zinc blende CdSe, substitutional Li impurity at the Cd site by DD-RSH-CAM (remark: further charges may be stable) → transition level above valence band (+1/-1) 0.42 eV, transition level below conduction band (+1/-1) 1.60 eV
Mg$_{2}$VN$_{3}$ (#36), H interstitial by HSE06 → transition level above valence band (+1/0) 2.14 eV, transition level below conduction band (+1/0) 0.91 eV
Sr$_{3}$Ga$_{4}$O$_{9}$ (#2), O monovacancy, crystallographic site 2i, (x, y, z) = (0.3, 0.64, 0.91) by r2SCAN with HSE06 band edges (remark: further charges may be stable) → transition level above valence band (+2/0) 2.47 eV, transition level below conduction band (+2/0) 2.16 eV
Zn$_{3}$SeS$_{2}$ (#9), substitutional N impurity at the S site, on the 4a site, fractional coordinates 0.39, 0.25, 0.63 by HSE06 → transition level above valence band (0/-1) 0.10 eV, transition level below conduction band (0/-1) 2.89 eV
pyrite-type PtP2 (Pa-3), Si on P's site by DD-RSH-CAM → transition level above valence band (0/-1) 0.00 eV, transition level below conduction band (0/-1) 1.39 eV
Sc3Ga5O12 (Ia-3d), O vacancy by HSE06 (remark: further charges may be stable) → transition level above valence band (+2/0) 2.99 eV, transition level below conduction band (+2/0) 2.46 eV
monoclinic ZrO2 (P21/c), La on Zr's site next to Ti on Zr's site by PBE0 (remark: the host may rearrange around La_Zr–Ti_Zr(+1); the host may rearrange around La_Zr–Ti_Zr(+2)) → transition level above valence band (+2/+1) 0.65 eV
Zn3BeTe4 (I-42m), Pm on Zn's site, site 2a at 0 0 0 by r2SCAN+rVV10 with HSE06 band edges (remark: 4f levels left out) → transition level above valence band (+1/0) 1.90 eV, transition level below conduction band (+1/0) 0.89 eV, transition level above valence band (0/-1) 2.21 eV, transition level below conduction band (0/-1) 0.58 eV, transition level above valence band (-1/-2) 2.69 eV, transition level below conduction band (-1/-2) 0.09 eV
chalcopyrite AgGaS$_{2}$ (#122), interstitial S by r2SCAN with HSE06 band edges → transition level above valence band (+1/0) 0.50 eV, transition level below conduction band (+1/0) 1.75 eV
MoSeS (#164), substitutional F impurity at the Se site by r2SCAN+rVV10 with HSE06 band edges → transition level above valence band (+1/0) 0.46 eV, transition level below conduction band (+1/0) 0.81 eV, transition level above valence band (0/-1) 1.24 eV, transition level below conduction band (0/-1) 0.03 eV
BiCdS$_{2}$Br (#12), Br monovacancy by r2SCAN with HSE06 band edges (remark: further charges may be stable) → transition level above valence band (+1/-1) 2.18 eV, transition level below conduction band (+1/-1) 0.40 eV
CaCuSb (#194), substitutional C impurity at the Sb site by HSE06 → transition level above valence band (0/-1) 0.00 eV, transition level below conduction band (0/-1) 0.29 eV
wurtzite ZnO (#186), defect pair of a substitutional Si impurity at the Zn site and a substitutional Si impurity at the Zn site by HSE06 (remark: Si_Zn–Si_Zn(+4) may not be converged; at or just beyond a band edge in HSE06) → transition level above valence band (+4/+2) 2.54 eV, transition level below conduction band (+4/+2) -0.01 eV
ordered In$_{0.5}$Al$_{0.5}$N (#26), H interstitial by HSE06 → transition level above valence band (+1/0) 2.48 eV, transition level below conduction band (+1/0) 0.03 eV
RbAuBr$_{4}$ (#14), H interstitial by DD-RSH-CAM (remark: further charges may be stable) → transition level above valence band (+1/0) 1.96 eV, transition level below conduction band (+1/0) 1.46 eV, transition level above valence band (0/-1) 3.08 eV, transition level below conduction band (0/-1) 0.33 eV
Y(CN2)F (P21/m), F on N's site by DD-RSH-CAM (remark: further charges may be stable) → transition level above valence band (+2/0) 1.65 eV, transition level below conduction band (+2/0) 4.09 eV
LaCuHf$_{2}$N$_{4}$ (#63), Cu-on-Hf antisite by HSE06 → transition level above valence band (-2/-3) 0.74 eV, transition level below conduction band (-2/-3) 0.26 eV
CuAuSe4 (P21/m), Br on Se's site, site 2e at 0.65 0.25 0.07 by r2SCAN with HSE06 band edges (remark: further charges may be stable) → transition level above valence band (+1/0) 0.47 eV, transition level below conduction band (+1/0) 0.02 eV
SrCaNF (R3m), Co on Ca's site by DD-RSH-CAM → transition level above valence band (-1/-2) 3.69 eV, transition level below conduction band (-1/-2) 0.03 eV
wurtzite AlN, defect pair of a substitutional Hf impurity at the Al site and a N monovacancy by HSE06 → transition level above valence band (+3/+2) 0.46 eV, transition level below conduction band (+3/+2) 5.14 eV, transition level above valence band (+2/+1) 2.83 eV, transition level below conduction band (+2/+1) 2.77 eV, transition level above valence band (+1/0) 3.34 eV, transition level below conduction band (+1/0) 2.26 eV
bixbyite In$_{2}$O$_{3}$ (#206), substitutional Na impurity at the In site, Wyckoff position 24d at (0.28, 0, 0.25) by DD-RSH-CAM (remark: further charges may be stable) → transition level above valence band (+2/+1) 1.27 eV, transition level below conduction band (+2/+1) 2.43 eV, transition level above valence band (+1/0) 2.10 eV, transition level below conduction band (+1/0) 1.59 eV, transition level above valence band (0/-1) 2.31 eV, transition level below conduction band (0/-1) 1.39 eV
monoclinic HfO$_{2}$ (#14), defect pair of a substitutional Ca impurity at the Hf site and a substitutional Nb impurity at the Hf site by PBE0 (remark: the host may rearrange around Ca_Hf–Nb_Hf(+1)) → transition level above valence band (+1/-1) 1.34 eV
HfSiO$_{4}$ (#141), substitutional P impurity at the Si site by r²SCAN (remark: some electrons of P_Si(-3) may be the host's own; some electrons of P_Si(-5) may be the host's own; P_Si(-5) may not be converged) → transition level above valence band (-3/-5) 5.98 eV
C$_{9}$H$_{5}$N$_{3}$ (#14), substitutional S impurity at the N site, crystallographic site 4e, x/a = 0.38, y/b = 0.67, z/c = 0.72 by HSE06 → transition level above valence band (+1/0) 1.17 eV, transition level below conduction band (+1/0) 1.95 eV